Computed values

At the PBE level, CuFeC2O6 [R-3] (-2.25% biaxial strain parallel to (0001)) shows a unit-cell edge length a of 4.608 Å, a lattice parameter c of 15.71 Å, a ρ_calc of 4.128 g/cc, an average nearest-neighbor distance of 1.459 Å, a minimum first-shell coordination distance d_min of Fe of 2.071 Å and a distance from iron to the furthest atom in its first coordination sphere of 2.071 Å.

At the r2SCAN level, Sn2GeSi [Pmm2] (+1.5% biaxial strain parallel to (100)) shows a unit-cell edge length a of 4.209 Å, a length of lattice vector b of 4.359 Å, a lattice parameter c of 6.207 Å, a ρ_calc of 4.931 g/cc, an average nearest-neighbor distance of 2.576 Å and a minimum first-shell coordination distance d_min of Ge of 2.496 Å.